Computed values

Compound  Space group  Case  Method  Remark  Result
wurtzite AlN  P63mc  C on N's site next to a vacancy of N, charge +2, atom: Al with 2 N at 1.83 Å and 1 C at 1.85 Å, 1.8 Å from the defect  HSE06 ΔSCF on r2SCAN geometries  such values missed their lab check, which had only other elements  ΔEB(Al 2p) relative to the perfect crystal 0.75 eV
alpha-aluminium oxide  -  Tc dopant on an Al site (TcAl), charge -2, atom: Al with 6 O at 1.91 to 1.96 Å, 2.5 Å from the defect  r2SCAN ΔSCF  such values missed their lab check, which had only other elements  ΔEB(Al 2p) relative to the perfect crystal -1.16 eV; initial-state component of the aluminum 2p XPS chemical shift, referenced to the defect-free host -0.97 eV; final-state contribution to the Al 2p core-level shift relative to the perfect crystal -0.19 eV